With PBEsol, we obtain for tetragonal Gd$_3$OZr (P$\bar{4}$m2) an elastic constant C33 of 116.3 GPa, an elastic constant C44 of 52.69 GPa, a largest spin moment on one atom of 6.944 μB, a Poisson's ratio (Hill average) of 0.280, a longitudinal speed of sound in a polycrystal of 3.908 km/s and a transverse speed of sound in a polycrystal of 2.161 km/s.
Calculations on tetragonal As$_2$HfMn$_2$ (I4/mmm) (in the unit cell of HfMn$_2$P$_2$) with r2SCAN yield an elastic constant C33 of 476.4 GPa, an elastic constant C44 of 97.70 GPa, a Poisson's ratio (Hill average) of 0.373, a longitudinal speed of sound in a polycrystal of 6.234 km/s, a transverse speed of sound in a polycrystal of 2.803 km/s and an elastic Debye temperature of 401.4 K.
With PBEsol, we obtain for hexagonal CrLiO$_4$Rb (P6$_3$) an elastic constant C33 of 63.13 GPa, an elastic constant C44 of 18.05 GPa, a Poisson's ratio (Hill average) of 0.281, a longitudinal speed of sound in a polycrystal of 4.064 km/s, a transverse speed of sound in a polycrystal of 2.243 km/s and an elastic Debye temperature of 293.5 K.
Calculations on tetragonal AuBaPbZn$_2$ (I4mm) (in the unit cell of BaAuZn$_2$Ge) with r2SCAN yield an elastic constant C33 of 129.5 GPa, an elastic constant C44 of 27.96 GPa, a Poisson's ratio (Hill average) of 0.367, a longitudinal speed of sound in a polycrystal of 3.682 km/s, a transverse speed of sound in a polycrystal of 1.689 km/s and an elastic Debye temperature of 202.2 K.
With r2SCAN, we obtain for tetragonal AuKSe$_2$ (P4/mbm) an elastic constant C33 of 98.66 GPa, an elastic constant C44 of 7.92 GPa, a Poisson's ratio (Hill average) of 0.291, a longitudinal speed of sound in a polycrystal of 2.641 km/s, a transverse speed of sound in a polycrystal of 1.435 km/s and an elastic Debye temperature of 157.1 K.
With PBEsol, we obtain for trigonal AgF$_6$PtTl (P312) an elastic constant C33 of 20.14 GPa, an elastic constant C44 of 10.59 GPa, a Poisson's ratio (Hill average) of 0.384, a longitudinal speed of sound in a polycrystal of 2.335 km/s, a transverse speed of sound in a polycrystal of 1.013 km/s and an elastic Debye temperature of 129.2 K.
With rev-vdW-DF2, we obtain for rhombohedral InScSe$_3$ (R3m) an elastic constant C33 of 50.46 GPa, an elastic constant C44 of 13.10 GPa and a Poisson's ratio (Hill average) of 0.276.
Calculations on SrPdSn3 (I4mm) with HSE12 yield an elastic constant C33 of 88.73 GPa, an elastic constant C44 of 26.55 GPa, a Poisson's ratio (Hill average) of 0.328, a longitudinal speed of sound in a polycrystal of 3.742 km/s, a transverse speed of sound in a polycrystal of 1.893 km/s and an elastic Debye temperature of 213.0 K.
Calculations on Ba2ZrO4 (I4/mmm) (on the lattice of Ba2AlO4) with r2SCAN yield an elastic constant C33 of 334.3 GPa, an elastic constant C44 of 26.25 GPa and a Poisson's ratio (Hill average) of 0.364.
Calculations on tetragonal Al$_5$Ir$_2$Nb (I4/mmm) (in the unit cell of NbNi$_2$Al$_5$) with r2SCAN yield an elastic constant C33 of 333.5 GPa, an elastic constant C44 of 147.9 GPa, a Poisson's ratio (Hill average) of 0.252, a longitudinal speed of sound in a polycrystal of 6.722 km/s, a transverse speed of sound in a polycrystal of 3.871 km/s and an elastic Debye temperature of 533.6 K.
Calculations on rhombohedral Li$_6$MoO$_6$ (R$\bar{3}$) with PBEsol yield an elastic constant C33 of 118.0 GPa, an elastic constant C44 of 57.93 GPa, a Poisson's ratio (Hill average) of 0.238, a longitudinal speed of sound in a polycrystal of 6.475 km/s, a transverse speed of sound in a polycrystal of 3.796 km/s and an elastic Debye temperature of 597.2 K.
Calculations on tetragonal Al$_2$Ir$_3$Nb (P4/mmm) with r2SCAN yield an elastic constant C33 of 425.0 GPa, an elastic constant C44 of 161.3 GPa, a Poisson's ratio (Hill average) of 0.268, a longitudinal speed of sound in a polycrystal of 5.701 km/s, a transverse speed of sound in a polycrystal of 3.212 km/s and an elastic Debye temperature of 438.9 K.
With r2SCAN, we obtain for TaIr3Ga2 (P4/mmm) (at 5 GPa) an elastic constant C33 of 425.5 GPa, an elastic constant C44 of 139.2 GPa, a Poisson's ratio (Hill average) of 0.308, a longitudinal speed of sound in a polycrystal of 5.139 km/s, a transverse speed of sound in a polycrystal of 2.706 km/s and an elastic Debye temperature of 372.1 K.
Calculations on B4 MgS with r2SCAN yield an elastic constant C33 of 89.37 GPa, an elastic constant C44 of 20.03 GPa, a Poisson's ratio (Hill average) of 0.345, a longitudinal speed of sound in a polycrystal of 6.553 km/s, a transverse speed of sound in a polycrystal of 3.188 km/s and an elastic Debye temperature of 377.4 K.
With r2SCAN, we obtain for Sc5OsPd4 (P4/mmm) an elastic constant C33 of 188.0 GPa, an elastic constant C44 of 50.65 GPa, a Poisson's ratio (Hill average) of 0.325, a longitudinal speed of sound in a polycrystal of 4.990 km/s, a transverse speed of sound in a polycrystal of 2.543 km/s and an elastic Debye temperature of 326.5 K.
With PBEsol, we obtain for hexagonal Au$_5$La (P6/mmm) (in the unit cell of PuAu$_5$) an elastic constant C33 of 219.1 GPa, an elastic constant C44 of 28.78 GPa, a Poisson's ratio (Hill average) of 0.380, a longitudinal speed of sound in a polycrystal of 3.561 km/s, a transverse speed of sound in a polycrystal of 1.569 km/s and an elastic Debye temperature of 194.0 K.
Calculations on tetragonal NiPdZr$_4$ (I422) with r2SCAN yield an elastic constant C33 of 176.9 GPa, an elastic constant C44 of 18.55 GPa, a Poisson's ratio (Hill average) of 0.457, a longitudinal speed of sound in a polycrystal of 4.311 km/s, a transverse speed of sound in a polycrystal of 1.212 km/s and an elastic Debye temperature of 153.6 K.
Calculations on rhombohedral FeTi$_2$V$_3$ (R$\bar{3}$m) with PBEsol yield an elastic constant C33 of 272.8 GPa, an elastic constant C44 of 71.81 GPa, a Poisson's ratio (Hill average) of 0.345, a longitudinal speed of sound in a polycrystal of 6.637 km/s, a transverse speed of sound in a polycrystal of 3.228 km/s and an elastic Debye temperature of 451.2 K.
With PBEsol, we obtain for tetragonal FeGa$_3$Rh$_2$ (P4/mmm) (in the unit cell of FeRh$_2$Al$_3$) an elastic constant C33 of 346.2 GPa, an elastic constant C44 of 111.8 GPa, a Poisson's ratio (Hill average) of 0.305, a longitudinal speed of sound in a polycrystal of 5.940 km/s, a transverse speed of sound in a polycrystal of 3.148 km/s and an elastic Debye temperature of 450.9 K.
Calculations on trigonal ordered Zr$_{0.2}$Ti$_{0.8}$Te$_2$ (P$\bar{3}$m1) with rVV10 yield an elastic constant C33 of 47.53 GPa, an elastic constant C44 of 15.87 GPa and a Poisson's ratio (Hill average) of 0.252.
With r2SCAN, we obtain for tetragonal Nb$_2$Sb$_4$Si$_4$TaW (I4mm) an elastic constant C33 of 272.8 GPa, an elastic constant C44 of 107.0 GPa, a Poisson's ratio (Hill average) of 0.218, a longitudinal speed of sound in a polycrystal of 5.662 km/s, a transverse speed of sound in a polycrystal of 3.398 km/s and an elastic Debye temperature of 426.9 K.
With r2SCAN, we obtain for tetragonal AlPbRh$_4$Sc$_2$ (P4/mmm) an elastic constant C33 of 232.4 GPa, an elastic constant C44 of 85.32 GPa, a Poisson's ratio (Hill average) of 0.296, a longitudinal speed of sound in a polycrystal of 5.328 km/s, a transverse speed of sound in a polycrystal of 2.869 km/s and an elastic Debye temperature of 378.7 K.
With r2SCAN, we obtain for rhombohedral CaCl$_6$Hf (R$\bar{3}$) an elastic constant C33 of 40.68 GPa, an elastic constant C44 of 19.52 GPa, a Poisson's ratio (Hill average) of 0.219, a longitudinal speed of sound in a polycrystal of 3.331 km/s, a transverse speed of sound in a polycrystal of 1.998 km/s and an elastic Debye temperature of 219.8 K.
Calculations on tetragonal Li$_3$NbO$_4$ (I$\bar{4}$2m) with PBEsol yield an elastic constant C33 of 84.03 GPa, an elastic constant C44 of 46.72 GPa, a Poisson's ratio (Hill average) of 0.285, a longitudinal speed of sound in a polycrystal of 5.664 km/s, a transverse speed of sound in a polycrystal of 3.107 km/s and an elastic Debye temperature of 459.4 K.
With r2SCAN, we obtain for tetragonal Al$_5$NbRh (P4/mmm) an elastic constant C33 of 257.6 GPa, an elastic constant C44 of 81.65 GPa, a Poisson's ratio (Hill average) of 0.268, a longitudinal speed of sound in a polycrystal of 6.965 km/s, a transverse speed of sound in a polycrystal of 3.920 km/s and an elastic Debye temperature of 514.8 K.
Calculations on rhombohedral ordered AlP$_{0.8}$As$_{0.2}$ (R$\bar{3}$m) with PBEsol yield an elastic constant C33 of 156.3 GPa, an elastic constant C44 of 60.59 GPa, a Poisson's ratio (Hill average) of 0.287, a longitudinal speed of sound in a polycrystal of 7.140 km/s, a transverse speed of sound in a polycrystal of 3.904 km/s and an elastic Debye temperature of 510.6 K.
With PBEsol, we obtain for tetragonal AsInPd$_2$Zr$_2$ (I$\bar{4}$2d) an elastic constant C33 of 185.8 GPa, an elastic constant C44 of 62.25 GPa, a Poisson's ratio (Hill average) of 0.323, a longitudinal speed of sound in a polycrystal of 5.016 km/s, a transverse speed of sound in a polycrystal of 2.566 km/s and an elastic Debye temperature of 315.8 K.
Calculations on Ni2Ga2Se5 (P-3m1) with rVV10 yield an elastic constant C33 of 64.50 GPa, an elastic constant C44 of 11.88 GPa and a Poisson's ratio (Hill average) of 0.301.
Calculations on rhombohedral CaINSr (R$\bar{3}$m) with r2SCAN yield an elastic constant C33 of 91.97 GPa, an elastic constant C44 of 27.27 GPa, a Poisson's ratio (Hill average) of 0.244, a longitudinal speed of sound in a polycrystal of 4.524 km/s, a transverse speed of sound in a polycrystal of 2.631 km/s and an elastic Debye temperature of 297.4 K.
Calculations on trigonal Sb$_4$Se$_7$Si (P$\bar{3}$m1) (in the unit cell of SiBi$_4$Se$_7$) with BEEF-vdW yield an elastic constant C33 of 11.71 GPa, an elastic constant C44 of 4.34 GPa and a Poisson's ratio (Hill average) of 0.209.
With PBEsol, we obtain for tetragonal Ag$_5$Pt$_2$ (I4/mmm) an elastic constant C33 of 184.8 GPa, an elastic constant C44 of 61.91 GPa, a Poisson's ratio (Hill average) of 0.361, a longitudinal speed of sound in a polycrystal of 3.975 km/s, a transverse speed of sound in a polycrystal of 1.856 km/s and an elastic Debye temperature of 246.5 K.
Calculations on Mg3Ni2In2 (R-3m) with r2SCAN yield an elastic constant C33 of 108.8 GPa, an elastic constant C44 of 32.88 GPa, a Poisson's ratio (Hill average) of 0.309, a longitudinal speed of sound in a polycrystal of 4.592 km/s, a transverse speed of sound in a polycrystal of 2.415 km/s and an elastic Debye temperature of 309.2 K.